HSE06 on r²SCAN geometries gives an In atom (bonded to 6 O at 2.11 to 2.30 Å) in InGaZnO<sub>4</sub> quenched into the amorphous state at 3 K ps⁻¹ (non-defective cell, melt-quench realization 7) (remark: such values missed their lab check, which had only other elements; a learned potential made the glass; the sign means little, as η is near 1) a quadrupole coupling C_Q of ¹¹⁵In of -205 MHz.